First-principles data

tetragonal BaLa<sub>2</sub>ZnO<sub>5</sub> in I4/mcm, no. 140 was studied in HSE06, of the electrons alone, at long wavelengths, where its birefringence equals 0.021 and its refractive index equals 2.040. Within r²SCAN, hexagonal Zr<sub>5</sub>InPb<sub>3</sub> in P6<sub>3</sub>/mcm, no. 193 is found to have a net magnetic moment of 0.00 μB/atom.